Calculated properties

C5H8N2O3 [P21]
functional: r2SCAN+rVV10
effective mass of holes in the b direction: 4.1 m₀
hole mass 16° off [10−1]: 5.6 m₀
hole mass 19° off [101]: 12 m₀

cubic ScRuPdSn [F-43m]
functional: r2SCAN meta-GGA
abs. cross section per particle volume (small sphere in water, 400–700 nm): 15 μm²/μm³
abs. cross section per particle volume (small sphere in water, 700–1350 nm): 7.8 μm²/μm³

tetragonal Y2TiGaN [P4/mmm]
functional: r2SCAN meta-GGA
electronic density of states at the Fermi level N(E_F): 0.35 per eV per atom

Ba4Pb2Zn4B14O31 [P1]
functional: r2SCAN meta-GGA
density of states effective mass for electrons: 2.6 m₀
effective density of states for electrons at T = 300 K: 1.1e+20 cm^-3
E_CB2 − E_CB1: 0.45 eV
m_h*: 2.4 m₀
density-of-states mass m_d* for holes: 2.9 m₀
N_v at 300 K: 1.3e+20 cm^-3